DFT results

crystal & space group & case & method & remark & result \\
\hline
Hf$_2$Ti$_3$N$_5$ & C2/m & - & PBEsol & - & density of states within about 0.4 eV of the Fermi level 0.393 states/eV per atom \\
MoVSTe$_3$ & P3m1 & neutral tellurium monovacancy (v$_\text{Te}$) (site 2 of 3), cell size N$_{atoms}$ = 24 & PBE+D3(BJ) & doubtful: the average over energy may be far from the value at the Fermi level itself, and can even change the other way & density of states within about 0.4 eV of the Fermi level 0.463 states/eV per atom \\
iridium ditelluride & C2/m & - & PBE & - & density of states within about 0.4 eV of the Fermi level 0.276 states/eV per atom \\
TaNbVN$_3$ & R3 & substitutional hafnium impurity at the tantalum site (Hf$_\text{Ta}$), 1 out of 4 & r2SCAN & doubtful & density of states within about 0.4 eV of the Fermi level 0.211 states/eV per atom \\
B4 La1 Lu1 Rh6 & P6/mmm & - & LAK & - & density of states within about 0.4 eV of the Fermi level 0.351 states/eV per atom \\
Co$_2$Cu & I4/mmm & - & r2SCAN & - & density of states within about 0.4 eV of the Fermi level 0.754 states/eV per atom; spin polarisation near the Fermi level -62.25 %; largest spin moment on one atom 1.881 μB \\
tetragonal tungsten silicide & I4/mmm & - & revPBE & - & density of states within about 0.4 eV of the Fermi level 0.125 states/eV per atom \\
Ti$_2$CS MAX phase & - & - & r²SCAN+rVV10 & - & density of states within about 0.4 eV of the Fermi level 0.305 states/eV per atom \\
LaAuGe & P6$_3$mc & neutral germanium monovacancy (V$_\text{Ge}$), cell size N$_{atoms}$ = 24 & PBE & - & density of states within about 0.4 eV of the Fermi level 0.427 states/eV per atom \\
chromium monosilicide & P2$_1$3 & neutral hydrogen at an interstitial site (H$_\text{i}$), cell size N$_{atoms}$ = 32 & PBE & - & density of states within about 0.4 eV of the Fermi level 0.934 states/eV per atom; spin polarisation near the Fermi level 6.20 %; net spin moment of the cell 3.827 μB; largest spin moment on one atom 0.398 μB \\
W$_2$MoN$_3$ & P1 & - & PBEsol & - & density of states within about 0.4 eV of the Fermi level 0.542 states/eV per atom \\
ScMg$_2$ & I4$_1$/amd & substitutional indium impurity at the magnesium site (In$_\text{Mg}$) (next to 7 Mg and 7 Sc), doped with 6.25% indium & PBE & - & density of states within about 0.4 eV of the Fermi level 0.890 states/eV per atom \\
Hf$_2$Zr$_2$CN$_3$ & R$\bar{3}$m & neutral carbon monovacancy (V$_\text{C}$), cell size N$_{atoms}$ = 32 & PBE & - & density of states within about 0.4 eV of the Fermi level 0.302 states/eV per atom \\
InAlNSb & R3m & - & LDA & doubtful & density of states within about 0.4 eV of the Fermi level 0.257 states/eV per atom \\
HfZrTiN3 & P3m1 & Mo substituting for Hf, 1 in 4 & r2SCAN & - & density of states within about 0.4 eV of the Fermi level 0.357 states/eV per atom \\
SnSi$_3$CGe$_3$ & R3m & - & optB88-vdW & - & density of states within about 0.4 eV of the Fermi level 0.053 states/eV per atom \\